Calculated properties

rev-vdW-DF2 run on an adlayer of NH on N-terminated ε-TaN(10-11), 1.12 nm² cell (remark: the surface itself rearranges; lies above a mixture of thinner and denser layers in rev-vdW-DF2) finished: work function at an adsorbate density of 10.7 nm⁻² = 3.81 eV, average QTAIM (Bader) charge per adsorbate at 10.7 nm⁻² = -0.79 e
r2SCAN meta-GGA run on intrinsic stacking fault (ISF) on the (111) plane of random zincblende InP0.5As0.5, local composition same as the bulk alloy (unsegregated) (remark: this method missed its lab check) finished: stacking fault energy = 23.4 mJ/m²
transition-state theory on r2SCAN+rVV10 run on bare Ru(0001), reaction Ru(PhEt)(Et-chd) → Ru(PhEt)* + Et-chd* (Ru(PhEt)(Et-chd) = (1-ethyl-1,4-cyclohexadiene)(ethylbenzene)ruthenium) at a full inhibitor layer of acetylacetone (enol) (bound by Hacac → C5H7O2* + ½ H2; 2.5 per nm²), 1.57 nm² cell, gas at 10 Pa (remark: not checked against measurements; from a constrained structure, not a true saddle; the final products' energy is unknown; the inhibitors move aside, over an unknown barrier; with estimated vibrations) finished: log10 of the net rate per site in s⁻¹ at 150 °C, ignoring competing reactions = -36.8, log10 of the net rate per site in s⁻¹ at 250 °C, ignoring competing reactions = -29.8, log10 of the net rate per site in s⁻¹ at 350 °C, ignoring competing reactions = -25.0
PBEsol + Boltzmann transport with a constant mean free path run on tetragonal YCu4Al8 in I4/mmm, #139, at the r2SCAN equilibrium geometry (remark: the same calculation in r2SCAN missed its lab check; a component's sign depends on the scattering that is assumed) finished: ordinary RH (B ∥ a, B → 0, 295 K) = 1.51 ×10⁻¹⁰ m³/C, low-field ordinary Hall coefficient RH at 295 K for B ∥ c = -2.08 ×10⁻¹⁰ m³/C, 295 K ordinary Hall coeff. (low field, avg. over directions, − for electrons, + for holes) = 0.316 ×10⁻¹⁰ m³/C
scalar-relativistic ωB97M-V run on O–Re pair (neutral atoms, isolated), lowest state found, E(AB) − E(A) − E(B) (remark: not checked against measurements; lacks spin-orbit coupling, which matters here) finished: interaction energy ΔE_int at 1.4 Å = -2.135 eV, interaction energy ΔE_int at 1.5 Å = -4.099 eV
r2SCAN on HSE06 geometries run on low quartz (silica), silicon-site arsenic neighboring the hydrogen interstitial, charge -1, spin 1/2, about C1 symmetry, nucleus: H with 1 O at 0.97 Å, part of the defect, 2.55 Å from the atom with the most spin (remark: this charge is never the stable one) finished: ¹H Fermi contact coupling = 0.09 MHz, electron–nuclear dipolar coupling A_dip of ¹H (A∥ = A_iso + 2A_dip) = 3.75 MHz, net spin within the atom's Voronoi cell = 0.015 electrons
r2SCAN meta-GGA run on tetragonal molybdenum disilicide in I4/mmm, #139, C11b structure, equibiaxial tension in the (001) plane, out-of-plane stress relaxed (remark: not checked against measurements) finished: ideal biaxial strength (first maximum of the true stress) = 34.2 GPa, nominal equibiaxial strain at the stress maximum = 14 %, ideal-strength-to-biaxial-modulus ratio = 0.068
rev-vdW-DF2 run on CH2C(CH2)C(CH)CH adsorbed on Ru/Si-terminated CsCl-type RuSi(110) (remark: the surface itself rearranges) finished: net Bader charge of the adsorbate = -2.32 e, adsorption-induced work function change at a coverage of one adsorbate per 0.97 nm² = -0.64 eV, highest-frequency harmonic mode of the adsorbate = 3137 1/cm
LAK on r2SCAN geometries run on amorphous phase of InGaZnO4 (270 K/ps quench), Zn atom (with a share of the trapped electrons; neighbours O at 1.84 and 1.98 Å; nearest metal Ga at 2.45 Å; 1.33 Å from the defect) at an O vacancy (charge 0; the missing O was bonded to 1 In, 1 Ga and 1 Zn; nearest metals Zn at 1.3 Å, Ga at 2.0 Å, In at 2.4 Å, Ga at 3.2 Å and Ga at 3.5 Å) (remark: such values missed their lab check; a learned potential made the glass) finished: C_Q(⁶⁷Zn) = 47.5 MHz, ηQ = 0.61
r2SCAN meta-GGA run on Co at the coincidence interface of Ru(0001) with bcc Ta(110), most stable site, one solute atom per 0.76 nm², matched at 6:5 surface cells, rotated by 19.5°, Ta strained by 0.2% and -1.8% (remark: an idealized interface, with no sites tried inside the Ta) finished: distance between the cobalt solute and its closest tantalum neighbor = 2.48 angstrom, distance between the cobalt solute and its closest ruthenium neighbor = 2.51 angstrom, Bader charge of solute Co = 0.00 e, m_Hirshfeld of the Co solute = 1.58 Bohr magnetons, volume of the Voronoi polyhedron around the Co solute = 14.0 Å³
ωB97X-D3(BJ) run on gas-phase reaction Al(CH3CH(CH3)O)(CH3)2 + Si(OH)(OSiH3)3 → Al(CH3)2(OH) + Si(OSiH3)3(OCH(CH3)2), second reactant: a molecular model of a lone silanol; surface modeled: silica finished: length of the reacting Al–O bond in the first reactant = 1.70 angstrom, Al–O Mayer bond order in the first reactant (reacting bond) = 1.14, Hirshfeld charge of Al in the first reactant = 0.61 e, d(Si–O) of the reacting bond in the second reactant = 1.63 angstrom, Mayer bond order of the reacting Si-O bond in the second reactant = 1.34, partial atomic charge (Hirshfeld) on the reacting silicon of the second reactant = 0.61 e
ωB97M-V//r2SCAN+rVV10 run on hydroxylated monoclinic-phase HfO2 (001), bridging OH site density 7.6 per nm², reaction O-HfCl3* + H2O → O-HfCl2(OH)* + HCl (co-reactant's ligand exchange; following O-H* + HfCl4 → O-HfCl3* + HCl; the grafted Hf is bonded to two O and one OH of the surface; one surface proton has also moved), in-plane supercell area 1.06 nm² (remark: not checked against measurements) finished: energy of adsorption before reaction, with negative values for bound states = -1.19 eV, E_rxn (separated products vs. separated reactants) = 0.36 eV, energy of reaction from isolated reactants to isolated products, at the best site identified = -0.09 eV
HISS run on substitutional Si at the C site near the interface between SiO2 and the polar faces of 4H-SiC, C-terminated (000-1) 4H-SiC/SiO2 interface 2, site 0.4 Å from it on the 4H-SiC side, bonded to 4 Si (remark: one site in one model; shallow levels aren't counted) finished: equilibrium charge state for EF = E_VBM of 4H-SiC = 1 e, q at EF = E_CBM (4H-SiC) = 0.00 e
r2SCAN+rVV10 run on HF adsorbed on graphite(0001), undissociated, 0.77 molecules/nm² finished: net Bader charge of the adsorbate = -0.03 e, adsorption-induced work function change = 0.54 eV
harmonic transition-state theory on rev-vdW-DF2 run on reaction Mo((CH3)3CN)2Cl2* + Zn* → Mo((CH3)3CN)2Cl* + ZnCl* on Mo(110) (remark: this method missed its lab check on barriers) finished: log10 k_fwd (s⁻¹ per site, unit coverages) at 200 °C = 7.7, log10 k_fwd (s⁻¹ per site, unit coverages) at 300 °C = 8.7, log10 k_fwd (s⁻¹ per site, unit coverages) at 400 °C = 9.4, 300 °C reverse rate constant per site at unit coverages, log10(k/s⁻¹) = 12.1
r2SCAN+rVV10 run on layered hexagonal (held flat) Al0.67Sc0.33N with P on 8.33% of the anion sites, stress-free, Al32Sc16P4N44 SQS supercell, one configuration finished: average effective coordination number of P = 4.7, mean bond length of phosphorus atoms = 2.345 angstrom
LC-ωPBE-D3(BJ)/SMD//B3LYP-D4 with no outer waters run on aqueous conversion of [Cu(CN)2(H2O)2]⁻ (roughly seesaw, singlet, ligand bound by 2 C) to [Cu(CN)2]⁻ (linear, singlet, ligand bound by 2 C), balanced by liquid water; ligand, in any protonation state: cyanide (remark: not checked against measurements) finished: Gibbs energy change under standard-state conditions at 25 °C = -21.0 kJ mol⁻¹
r2SCAN meta-GGA run on interstitial fluorine in amorphous gallium zinc oxide (Ga:Zn = 1:2), charge state -1, fluoride ion, bond lengths F–Ga 1.95 Å, F–Zn 2.32 and 2.35 Å (remark: a learned potential made the glass) finished: highest harmonic frequency from a partial Hessian of the defect atoms only = 368 1/cm, QTAIM charge of that F atom = -0.81 e
r2SCAN + SOC run on tetragonal dizirconium silicide in I4/mcm, #140, at the r2SCAN equilibrium geometry finished: ρ₀λ product along a (constant mean free path approximation) = 28.5 ×10⁻¹⁶ Ω m², ρ₀λ product along c (constant mean free path approximation) = 11.7 ×10⁻¹⁶ Ω m², resistivity scaling figure of merit ρλ (constant-λ approximation, from orientation-averaged σ) = 19.3 ×10⁻¹⁶ Ω m²
RPBE at r2SCAN's lattice run on silicon-I, aluminum interstitial, charge +1, Td symmetry, atom: the defect's Al, with 10 Si as neighbours finished: Einstein wavenumber ν̃_E in the stiffest direction with the remaining atoms held fixed (supercell of 64 sites, one k-point) = 286 1/cm
PBE0-D3(BJ)//ωB97X-D3(BJ) run on gas-phase dissociative electron attachment e⁻ + CoCp(NH3) → Co(NH3) + Cp⁻ (remark: not checked against measurements; a ground state's spin is unsure) finished: thermodynamic threshold (T = 0 K) = 1.65 eV
r2SCAN+rVV10 run on Cu single atom on pristine InSe monolayer, free-standing, transition-state structure for through-plane migration across the sheet finished: out-of-plane distance from the centre plane of the sheet = 1.43 angstrom, Bader charge of Cu = 0.01 e, atomic moment of copper by Hirshfeld analysis = 0.20 Bohr magnetons, total magnetic moment = 1 Bohr magnetons, shortest Cu–Se interatomic distance = 2.52 angstrom, shortest Cu–In interatomic distance = 2.53 angstrom
r2SCAN meta-GGA run on N occupying the oxygen site in amorphous 2:2:1 In-Ga-Zn oxide, at an O site with original In–O bond lengths of 2.10, 2.11, 2.16 and 2.65 Å (remark: a learned potential made the glass; not checked against measurements, and a related check on crystals missed; the RPA puts such levels lower in energy; one site in one model) finished: E_CBM - E(+/-) = 0.90 eV
r2SCAN+rVV10 run on Pt(111)-supported Au5 cluster, lowest-energy structure found, unreacted with the surface (remark: this method missed its lab check; a larger cell may hold a lower, longer shape; the program warned about an electronic state) finished: island binding energy per atom with respect to well-separated adatoms (> 0 if bound) = 0.27 eV, energy to remove one atom from the cluster as an isolated adatom = 0.45 eV, per-atom energy with the bulk metal as zero = 0.19 eV, energy released per atom on forming the adsorbed cluster from free gas-phase atoms (positive if exothermic) = 3.62 eV, energy cost of dividing into two surface-bound clusters with 3 and 2 atoms = 0.67 eV